DFT results

r2SCAN+rVV10 run on BaAuP (space group P63/mmc) finished: magnetic moment = 0.00 μB per atom
HSEsol run on Cs2ZnSb2Te5 (space group #62) finished: theoretical energy band gap = 1.23 eV
HSE06 run on MgIn2SnP4 (space group #121) finished: theoretical energy band gap = 1.81 eV
r2SCAN run on FeTa2O7 (space group #8) finished: atomic volume = 12.8 Å3/atom
r2SCAN run on ZrNiCu2 (space group #63) finished: heat of formation = -0.21 eV atom⁻¹
r2SCAN run on NiInC (space group #131) finished: heat of formation = 0.72 eV atom⁻¹
r2SCAN+U run on BeMnO2 (space group #29) finished: elastic shear modulus = 71 GPa, elastic modulus (E) = 186 GPa
r2SCAN+rVV10 run on Sr2InO3I (space group #129) finished: heat of formation = -2.43 eV atom⁻¹
r2SCAN run on Li2TaO3 (space group #11) finished: theoretical direct gap Eg^dir = 0.65 eV
r2SCAN+U+rVV10 run on CuCoVO4 (space group #146) finished: elastic shear modulus = 15 GPa, elastic modulus (E) = 42 GPa
r2SCAN+rVV10 run on HfNiAs2 (space group P-3m1) finished: magnetic moment = 0.00 μB per atom
r2SCAN+rVV10 run on LaNdMn2As2Te2 (space group #25) finished: atomic volume = 26.9 Å3/atom
PBEsol run on CrCoAl2 (space group P4/mmm) finished: maximum local moment m_max = 2.39 Bohr magnetons, magnetization = 0.09 T, abs((N_↑ − N_↓)/(N_↑ + N_↓)) at EF = 19 %, energy by which FM order is favored over the best competing order = -69 meV per magnetic atom
r2SCAN run on TeO3(1 0 0) surface (space group #204) finished: surface energy σ = 1.35 J m-2
r2SCAN+rVV10 run on CoSb2Te5 (space group #12) finished: theoretical density = 6.72 g/cc, formation energy with respect to competing phases = 111 meV per atom, cohesive energy Ec = 2.93 eV atom⁻¹, DOS at the Fermi level = 0.34 per eV per atom
r2SCAN run on Ir2Au3 (space group #14) finished: heat of formation = 0.04 eV atom⁻¹
r2SCAN+rVV10 run on ScAs3Se6 (space group #11) finished: theoretical density = 4.98 g/cc, formation energy with respect to competing phases = 27 meV per atom, cohesive energy Ec = 3.53 eV atom⁻¹
r2SCAN run on NiCuSi2 (space group P42/nmc) finished: theoretical density = 5.90 g/cc, formation energy with respect to competing phases = 14 meV per atom, cohesive energy Ec = 4.74 eV atom⁻¹, DOS at the Fermi level = 0.21 per eV per atom
r2SCAN+rVV10 run on HfZnP (space group #15) finished: heat of formation = -0.88 eV atom⁻¹
PBEsol against the same mixture run on Cr3SiP2 (space group #62), compare: mixture finished: PBEsol energy relative to the mixture of competing phases = 54 meV per atom
r2SCAN+rVV10 run on (ClOF3)(ClF3) (space group #19) finished: magnetic moment = 0.00 μB per atom
r2SCAN run on Cs2SrHgBi2 (space group #26) finished: heat of formation = -0.64 eV atom⁻¹
HSE06 run on CaTi(BO3)2 (space group #148) finished: theoretical energy band gap = 4.91 eV
PBEsol run on V9InSn2 (space group #63) finished: magnetic moment = 0.00 μB per atom